Computed values

[HSE06] a Si vacancy near the interface of SiO2 on Si(001) (model 3), 3.4 Å into the Si from interface 1, at a site bonded to 4 Si, Fermi level at the VBM of Si, against Si (remark: one site in one model; a nearby site is lower; a lower state of another sort isn't counted; includes a wider rearrangement of the stack; not checked against measurements): ΔHf (q = 0) = 3.52 eV
[r2SCAN] ZrC [Fm-3m], dissolved Pt, rich limits set by the pure elements or spontaneous vacancies, ignoring other compounds (remark: this method missed its lab check; this route is in doubt): activation energy for Zr-vacancy-mediated diffusion at equilibrium under Zr-rich conditions, referenced to the most stable site = 12.48 eV, Q (V_Zr mechanism, equilibrium, C-rich, from the most stable site) = 9.27 eV
[PBEsol] θ-aluminium oxide, In interstitial (In(i)), in the lowest-energy configuration along its migration path (remark: a rival form or path lies close; not checked against measurements): charge-state +1 relaxation volume, Fermi level pinned to the valence band edge = 28.9 Å3, relaxation volume in charge state +1 with the Fermi level at the conduction band minimum = 36.1 Å3
[optB88-vdW on rev-vdW-DF2 geometries] bare Rh(111) surface, ordered monolayer of the phosphonic acid C6H2F5O3P (R-PO(OH)2 → RPO3H* + ½ H2, R = pentafluorophenyl), areal density 4.02 nm⁻², 2-molecule supercell (remark: not checked against measurements): grafting energy per molecule from the vapour onto the ungrafted surface (favourable when negative) = -2.27 eV
[r2SCAN+rVV10] hydroxylated α-cristobalite SiO2(101) (single silanols, 4.9 OH/nm²), band of the bend of SH bonded to Mo (one mode per cell) at the reacting site after the step O-MoOCl3* + H2S → O-MoOCl2(SH)* + HCl (earlier: MoOCl4 binds at O-H and loses Cl as HCl), in-plane cell area of 1.6 nm² (remark: such values missed their lab check in r2SCAN+rVV10; the product may have lower forms; less sure, as it couples to atoms that were held): wave number (harmonic) = 764 cm-1, harmonic wavenumber after deuteration (H → D) = 549 cm-1
[HSE06] anatase titania [I41/amd], Ni at the Ti position (Ni(Ti)), charge +1, spin 1/2, about Cs symmetry, nucleus: Ni with 6 O at 1.84 to 1.88 Å, part of the defect, 1.84 Å from the atom with the most spin (remark: a lower, rearranged state exists): spin density integrated over the atom's Voronoi cell = -0.022 electrons, local s-channel spin population (PAW-sphere projection) = -0.003 electrons, site-projected net spin of p character (PAW sphere) = -0.005 electrons, d-orbital spin population in the atom's PAW sphere = -0.018 electrons
[ωB97X-D3(BJ)] protonolysis reaction HfH(CH3O)3(g) + H2(g) → HfH2(CH3O)2(g) + CH3OH(g): r(Hf–O) of the reacting bond in the first reactant = 1.92 angstrom, Mayer's bond order for the reacting hafnium-oxygen bond in the first-listed reactant = 1.02, Hirshfeld charge q_Hf in reactant 1 = 0.79 e, length of the reacting H–H bond in the second reactant = 0.76 angstrom, Mayer bond order for the H-H bond of the second reactant that undergoes reaction = 1.00
[HSE06 on r2SCAN+rVV10 geometries] a bilayer of SnSSe (S-Sn-Se from the bottom) on GaSe in AbbA CaB stacking, sites lettered from the bottom, anions in capitals, strained to a common lattice (remark: not checked against measurements): theoretical band gap = 1.04 eV
[HSE06] HfZrO4 [Pc], Mg on Hf's site next to Y on Zr's site, an ordered alloy, in its lowest form at each charge (remark: not checked against measurements): min eig(Pij), elastic dipole tensor, q = -1, EF − E_VBM = 0 (positive for expansion) = 2.4 eV, intermediate principal value of the elastic dipole tensor (positive = expansive) for charge state -1, Fermi level at the VBM = 10.2 eV, maximum eigenvalue of the elastic dipole tensor Pij for q = -1 and EF = E_VBM (positive = expansive) = 19.0 eV
[r2SCAN on HSE06 geometries] 4H-SiC [P63mc], P on C's site next to vanadium (V, which isn't a vacancy) on Si's site, 4H polytype, charge 0, spin 1, on the quasi-cubic site of C and the quasi-cubic site of Si, about C3v symmetry, nucleus: C with 3 Si at 1.84 Å and 1 V at 1.99 Å, 1.99 Å from the atom with the most spin, mean of 3 alike (remark: in a test radical the isotropic part was over 25% off the all-electron value): ¹³C Fermi contact term a = -8.44 MHz, dipolar ¹³C hyperfine coupling constant T (A∥ = a_iso + 2T) = 1.64 MHz
[rev-vdW-DF2] single H dopant replacing a host atom 5.4 Å under the Cu(100) surface, H at the vacancy edge, cost of creating the vacancy included: h_H above the clean-surface top atomic plane = -7.08 angstrom, off-site displacement of H = 1.72 angstrom, shortest H–Cu distance = 1.82 angstrom, QTAIM charge of H = -0.21 e, greatest distance moved by a host atom = 0.03 angstrom
[r2SCAN+rVV10 on r2SCAN geometries] hydrogen-terminated germanium (100) in the 2×1 reconstruction (one H at each end of every dimer), recoil ejection of H from the surface, θ = 25° from the outward normal, φ random over open azimuths, highest atom H bound to the surface by 1 H-Ge bond, 1.28 nm² cell, T = 0 K (remark: the same calculation in r2SCAN missed its lab check on differences between elements' cohesive energies): unrelaxed removal energy of neutral H (all atoms fixed) = 3.17 eV
[r2SCAN] amorphous In-Ga-Zn oxide (In:Ga:Zn = 1:2:1), O atom (bonded to 2 Ga and 1 Zn; 3.32 Å from the defect) at interstitial H (charge +1; as a hydroxyl; nearest metals Ga at 2.5 Å, Zn at 2.5 Å, Zn at 2.6 Å, In at 2.8 Å and Ga at 3.0 Å) (remark: not checked against measurements; a learned potential made the glass; without the cell's charged background, about 0.2 eV higher per unit of positive charge; with the core hole its sign may differ): initial-state O 1s core-level binding energy shift relative to the O average in the defect-free film = 0.05 eV, initial-state ΔBE(O 1s) vs. the same atom without the defect = -0.09 eV
[r2SCAN+rVV10] amorphous InGaZnO4 surface model (OH coverage = 6.9 nm⁻²), band of the O-H stretch of hydrogen-bonded OH bonded to two Zn (the higher in wavenumber of 2 such; one mode per cell) at the reacting site after the step O-MoO2Cl* + H2O → O-MoO2(OH)* + HCl (earlier: MoO2Cl2 binds at O-H and loses Cl as HCl), in-plane cell area of 1.2 nm² (remark: such values missed their lab check in r2SCAN+rVV10; one small patch, and a learned potential made the glass; the product may have lower forms): wave number (harmonic) = 3730 cm-1, harmonic wavenumber after deuteration (H → D) = 2717 cm-1
[PBEsol] intergranular diffusion of tungsten along the Σ3(112)[1-10] symmetrical tilt boundary of bcc molybdenum (remark: the same calculation in r2SCAN missed its lab check): energy barrier for migration along [1-10] of the pair formed by W on a Mo site and a Mo vacancy = 1.47 eV, energy barrier for migration along [11-1] of the pair formed by W on a Mo site and a Mo vacancy = 1.24 eV
[r2SCAN with semicore states] amorphous In-Zn oxide (In:Zn = 1:5), O atom (bonded to 4 Zn at 1.91 to 2.05 Å), defect-free, quenched sample 4 (remark: such values missed their lab check; a learned potential made the glass): C_Q (e²qQ/h) of ¹⁷O = 1.81 MHz
[harmonic transition-state theory on r2SCAN+rVV10//rev-vdW-DF2] CH3CH(CH2)CH3 transfer from adsorbed Al(CH3CH(CH2)CH3)2F to the Al-terminated Ni2Al3(10-11) surface to leave adsorbed Al(CH3CH(CH2)CH3)F (remark: the same calculation in rev-vdW-DF2 missed its lab check on barriers): log10 k_fwd (s⁻¹) at 200 °C = 7.3, log10 k_fwd (s⁻¹) at 300 °C = 8.1, log10 k_fwd (s⁻¹) at 400 °C = 8.7, log10 of the reverse reaction rate per site in s⁻¹ at unit coverages and 300 °C = 5.4, log10 of the fraction of gas-phase collisions with the surface that lead to reaction at 300 °C = 0.0
[PBEsol on HSE06 geometries] all-amorphous SiO2-on-InGaZnO4 stack, interstitial H (charge +1; 4.1 Å into the amorphous SiO2 from the interface; nearest its centre are H at 0.0 Å, O at 1.0 Å and O at 1.5 Å) in a stack (remark: atoms' shifts narrowly missed their lab check; one small model of the interface): O 1s ΔBE due to the defect (initial state, single atom, r = 3.4 Å from the defect centre) = 0.93 eV, defect-induced ΔEB(O 1s) (initial state, one atom 3.5 Å from the defect center, lower of 2 distinct values there) = 0.72 eV, defect-induced initial-state O 1s binding-energy shift for one atom 3.5 Å from the defect center (higher-valued of 2 site types at that distance) = 0.78 eV, O 1s ΔBE due to the defect (initial state, single atom, r = 3.6 Å from the defect centre) = 0.79 eV
[LAK on r2SCAN geometries] amorphous multicomponent oxide with In, Ga and Zn cations in a mole ratio of 4:1:1, In atom (bonded to 6 O; 3.07 Å from the defect) at interstitial H (charge -1; as H on metal; nearest metals Ga at 1.6 Å, In at 2.0 Å, In at 3.1 Å, In at 3.3 Å and In at 3.4 Å) (remark: such values missed their lab check, which had only other elements; a learned potential made the glass; usually not the lowest form at this charge; includes a lasting rearrangement of the glass): ¹¹⁵In nuclear quadrupole coupling constant (C_Q) = 157 MHz
[HSE06] A-type lanthanum(III) oxide, Fe at the La position (Fe(La)), charge +2, spin 7/2, about Cs symmetry, nucleus: La with 7 O at 2.33 to 2.71 Å, 5.87 Å from the atom with the most spin, mean of 2 alike: spin density integrated over the atom's Voronoi cell = 0.011 electrons, local s-channel spin population (PAW-sphere projection) = 0.001 electrons, site-projected net spin of p character (PAW sphere) = 0.009 electrons, d-orbital spin population in the atom's PAW sphere = -0.002 electrons, f-orbital spin population in the atom's PAW sphere = 0.003 electrons
[HISS] an O vacancy near the interface of amorphous Al2O3 on SnO(001), 1.5 Å into the amorphous Al2O3 from interface 2, at a site bonded to 3 Al (remark: one site in one model; a lower structure may be missing; the same calculation in HSE06 missed its lab check): effective correlation energy U for defect charge q = +1 = -0.07 eV
[r2SCAN] Mn_Ni substitutional defect at the Σ7 (321)[-111] symmetric tilt GB in NiAl (CsCl type), most compressed Ni substitutional site, solute coverage 1/0.92 nm⁻² (remark: not checked against measurements): energy change on moving the solute from a substitutional site in bulk NiAl to the segregation site = 0.24 eV
[B3LYP-D4/C-PCM] the aqueous oxidation of the Ge-Ge bond of Ge(OGeH3)2(GeH3)-GeH3 (a cluster model of germanium under its native oxide) by peracetic acid, 3 further explicit waters, etchant at 1 mol/L, multistep oxidation (remark: this method missed its lab check; ωB97M-V's barriers for Ge and SiGe are far above those from measured etch rates): Gibbs free energy increase at 25 °C between the two points that define the ωB97M-V barrier = 72.1 kJ/mol
[ωB97M-V//ωB97X-D3(BJ)] the gas-phase dissociation AlCl2(hmds)⁺ → AlCl(hmds) + Cl⁺, hmds: bis(trimethylsilyl)amido (remark: not checked against measurements): fragmentation energy at 0 K = 9.73 eV
[HSE06] zincblende SiGe, Ag at the Si position (Ag(Si)), an ordered alloy, charge -1, spin 1, about C3v symmetry, nucleus: Si with 4 Ge at 2.37 to 2.41 Å, 3.9 Å from the atom with the most spin, mean of 3 alike (remark: the ground state is unsure; the isotropic part lacks core polarization): Fermi-contact hyperfine coupling a for silicon-29 = -5.04 MHz, anisotropic part b of the silicon-29 hyperfine interaction (where A∥ = a + 2b) = -1.06 MHz
[HSE06] O vacancy decorated with 2 H atoms in the interfacial region of orthorhombic Hf0.5Zr0.5O2(100) on amorphous SiO2, distance from interface 1 into the amorphous SiO2: 1.9 Å (remark: one site in one model): net spin magnetic moment in charge state -2 = 0.00 Bohr magnetons
[ωB97M-V//r2SCAN+rVV10] aniline adsorbed on amorphous Ta2O5 with 4.7 OH per nm², associative (non-dissociative) adsorption at 0.79 nm⁻² (remark: not checked against measurements; one small patch, and a learned potential made the glass; the surface is metastable, as it has a lower form): adsorption energy E_ads (negative = exothermic) = -1.43 eV
[HSE06 on r2SCAN geometries] indium gallium oxide (amorphous, 1 In per 2 Ga), O atom (bonded to 1 In and 2 Ga; 3.09 Å from the defect) at an O vacancy (charge 0; the missing O was bonded to 1 In and 2 Ga; nearest metals Ga at 1.7 Å, In at 1.8 Å, Ga at 2.4 Å, Ga at 3.4 Å and Ga at 3.4 Å) (remark: such values missed their lab check; a learned potential made the glass; it may ionize in a larger cell): C_Q (e²qQ/h) of ¹⁷O = -4.44 MHz
[r2SCAN with half a core hole] amorphous In-Ga-Zn oxide (In:Ga:Zn = 2:3:1), O atom (neighbours Ga at 1.91 Å (which has 4 O), Ga at 2.12 Å (4 O), In at 2.15 Å (5 O), In at 2.57 Å (6 O); 2.4 Å from the defect) at an O vacancy (charge 0; the missing O was bonded to 2 In and 2 Ga; nearest metals In at 1.9 Å, Ga at 1.9 Å, Ga at 2.4 Å, In at 2.4 Å and In at 3.6 Å), 1 eV broadening, energy scale calibrated to ZnO's measured peak (remark: such values missed their lab check; a learned potential made the glass): rising-edge energy at 0.25 Mb in the O K-edge absorption spectrum = 531.53 eV, centre of gravity of the oxygen K-edge X-ray absorption spectrum over 528–548 eV = 538.08 eV, 1st peak energy in O K-XANES (of 3 peaks) = 533.3 eV, O K-edge absorption peak energy (2nd of 3 peaks) = 536.9 eV, energy of the 3rd of 3 peaks in the O K-edge XAS spectrum = 538.5 eV
[a collision-limit estimate on PBE0-D3(BJ)] gas-phase reaction InMe2(CF3) → InMe2 + CF3 (remark: not checked against measurements): log10(k∞,max/s⁻¹) at 200 °C = -9.6, log10(k∞,max/s⁻¹) at 300 °C = -4.7, log10(k∞,max/s⁻¹) at 400 °C = -1.2
[HSE06] rutile stannic oxide, Pt at the Sn position (Pt(Sn)), lowest-energy configuration for each charge state (remark: not checked against measurements): (0/+1) CTL above the VBM = 0.82 eV, pressure coefficient of ε(+1/0) − EV = 7 meV/GPa, pressure coefficient of EC − ε(+1/0) = 48 meV/GPa
[r2SCAN] wurtzite GaN with Li on 8.33% of the cation sites and Si on 16.7% of the cation sites, stress-free, one quasi-random Ga36Si8Li4N48 cell, uniform polarization reversal through the layered hexagonal structure (remark: the same calculation in r2SCAN+rVV10 missed its lab check; real films switch at far lower fields): Ec (intrinsic, max. path slope, forward) = 48.2 MV/cm, intrinsic Ec from the steepest slope of the path (backward) = 46.8 MV/cm